Formula & System & Functional & Remark & ΔE vs. bulk rutile (P42/mnm) [meV per cation] & Bulk transformation energy from rutile (P42/mnm) to the polymorph from which the slab was cut [meV per cation] \\
\hline
freestanding (210) film of orthorhombic TiO$_2$ (brookite, space group Pbca) with a thickness of 2 cation layers & indexed on a 9.2 × 5.4 × 5.1 Å cell, bare & r2SCAN on r2SCAN+rVV10 geometries & not checked against measurements; these methods wrongly put other TiO2 phases below rutile & 422.0 & -28.7 \\